Simulation summary

According to HSE06-D3//r2SCAN+rVV10, F2 adsorbed on hydroxylated bixbyite In2O3(111) with 3.4 × 10¹⁴ bridging OH per cm² (coverage 0.56 per nm², reacted: split into 2 × F (on In), 1 F-F bond opened) (remark: not checked against measurements; other products may be lower) has a reactive adsorption energy from the gas (negative if exothermic) of -3.57 eV.
According to ωB97M-V//r2SCAN+rVV10, O3 adsorbed on GaN(10-10) with one NH2 on each top Ga and one H on each top N (coverage 1.01 per nm², reacted: split into NOH2 (with NH2 from the surface, unbound) and O2 (on Ga), 1 O-O bond opened) (remark: not checked against measurements; other products may be lower) has a reactive adsorption energy from the gas (negative if exothermic) of -1.43 eV.